Calculated properties

B3LYP-D4/C-PCM run on second transition state for Nb–O bond cleavage in NbO(OH)₂-ONbO(OH)₂ (Nb₂O₅ cluster model) by HCl in aqueous solution, 3 further explicit waters, etchant at 1 mol/L, its parts already together, a path on which the metal first binds the new group; at this point: 2 H transfers finished: interatomic distance r(Nb-O) for the bond to the departing group = 1.961 angstrom, imag. freq. (abs. value) = 530 cm⁻¹
RPBE//r2SCAN+rVV10 run on bare (0001) face of ruthenium, reaction Mo(cht)(CO)3 → Mo(cht)(CO)2* + CO* (Mo(cht)(CO)3 = tricarbonyl(cycloheptatriene)molybdenum), simulation cell cross-section 1.01 nm² (remark: r2SCAN+rVV10 missed its lab check on barriers; a higher saddle may lie on the way; a lower path may exist) finished: apparent barrier (transition state vs. separated reactants) = -0.85 eV
rev-vdW-DF2 on r2SCAN+rVV10 geometries run on one W atom on free-standing graphene with a divacancy whose 4 rim atoms are each terminated by one H (remark: the same calculation in r2SCAN+rVV10 missed its lab check; a lower state that displaces an atom of the sheet isn't counted) finished: E_b at the lowest-energy site, relative to the free atom (positive = bound) = 1.00 eV, ΔE at the most stable site, relative to an adatom on the defect-free sheet = -0.32 eV
transition-state theory on r2SCAN-D4//PBE0-D3(BJ) run on gas-phase reaction InH2(NMe2) → InH + HNMe2 (remark: not checked against measurements) finished: base-10 logarithm of the high-pressure limiting rate constant (in s⁻¹) at 200 °C = -5.8, base-10 logarithm of the high-pressure limiting rate constant (in s⁻¹) at 300 °C = -2.3, base-10 logarithm of the high-pressure limiting rate constant (in s⁻¹) at 400 °C = 0.1
binary-encounter-Bethe (BEB) theory on Hartree-Fock orbitals with an ωB97M-V threshold run on gaseous PO(OMe)2, name: dimethoxooxophosphorus (remark: not checked against measurements) finished: Maxwellian electron-impact ionization rate coefficient at T_e = 2 eV = 1.6e-16 m³/s, Maxwellian electron-impact ionization rate coefficient at T_e = 3 eV = 1.4e-15 m³/s, Maxwellian electron-impact ionization rate coefficient at T_e = 5 eV = 1e-14 m³/s, Maxwellian electron-impact ionization rate coefficient at T_e = 10 eV = 6.5e-14 m³/s
ωB97M-V//ωB97X-D3(BJ) run on gaseous VH, name: vanadium monohydride finished: contribution of vanadium 4s atomic orbitals to the molecular orbital that loses an electron on vertical ionization = 67 %, contribution of vanadium 3d atomic orbitals to the molecular orbital that loses an electron on vertical ionization = 30 %, root-mean-square radius of the orbital emptied on vertical ionisation = 1.7 angstrom
DFT (r2SCAN) run on Ir (space group Fm-3m, cubic), free-standing 2.22 nm thick (111) film, 10-layer slab finished: Fermi-level DOS per atom = 1.08 states/(eV atom)
r2SCAN+rVV10//rev-vdW-DF2 run on decomposition of adsorbed SiFN(CH₃)₂ to adsorbed SiN(CH₃)₂ and adsorbed F on the silicon-terminated (10-11) face of hexagonal MoSi₂ (remark: not checked against measurements) finished: ΔE_rxn (species adsorbed separately) = 0.15 eV
B3LYP-D4/C-PCM run on second transition state in the aqueous cleavage of the Si-C bond of Si(OH)3-CH3 (a cluster model of a low-k organosilicate) by water (helped by NH3), 3 further explicit waters, etchant at 1 mol/L, associative path; at this point: Si-C breaks and H transfer finished: interatomic distance r(Si-C) for the bond to the departing group = 2.719 angstrom, imag. freq. (abs. value) = 498 cm⁻¹
r2SCAN+rVV10 run on bare Cu(111), methoxo(methyl)bis(methylcyclopentadienyl)hafnium adsorbed on a full inhibitor layer of ethanol (bound by EtOH → C2H5O* + ½ H2; 4.7 per nm²), less one molecule per cell,, 1.48 nm² cell (remark: not checked against measurements; the inhibitors move aside, over an unknown barrier) finished: energy change on adsorption of the intact molecule (negative if bound) = -0.95 eV
DFT (r2SCAN) run on In-Zn-O in the amorphous phase (In:Zn at. ratio 1:2), O atom (bonded to 2 In and 2 Zn; 3.66 Å from the defect) at interstitial H (charge +1; as a hydroxyl; nearest metals Zn at 2.4 Å, Zn at 2.6 Å, Zn at 2.6 Å, Zn at 2.6 Å and Zn at 2.7 Å) (remark: not checked against measurements; a learned potential made the glass; the structure isn't a minimum in HSE06; without the cell's charged background, about 0.2 eV higher per unit of positive charge; with the core hole its sign may differ) finished: initial-state contribution to the O 1s binding energy shift from the average over O atoms in the defect-free film = -0.01 eV, O 1s binding energy shift in the initial-state approximation, relative to the same atom without the defect = -0.11 eV
B2GP-PLYP-D3(BJ)//ωB97X-D3(BJ) run on gas-phase dissociative electron attachment e⁻ + Zr(OMe)3(SMe) → Zr(OMe)2(SMe)⁻ + OCH3 (remark: not checked against measurements) finished: thermodynamic energy threshold E_thr at 0 K = 4.58 eV